Simulation summary

According to r²SCAN+D3, B6 Yb1 [Pm$\bar{3}$m] has a longitudinal speed of sound of 7.04 km/s, a transverse speed of sound of 3.98 km/s and a Debye temperature of 564 K. In experiments on it, the Debye temperature is 265 K.

According to revPBE+D3, rutile MnF$_{2}$ (remark: D3 may have made this false) has a longitudinal speed of sound of 5.55 km/s, a transverse speed of sound of 2.56 km/s and a Debye temperature of 350 K. Experimentally, MnF2 (P42/mnm) has a longitudinal speed of sound of 5.779 km/s (rutile, 300 K, Hill average of single-crystal constants, pulse ultrasonic), a transverse speed of sound of 2.841 km/s (rutile, 300 K, Hill average of single-crystal constants, pulse ultrasonic) and a Debye temperature of 392.4 K (rutile, 293 K, from elastic constants, Hill average of single-crystal constants, pulse ultrasonic).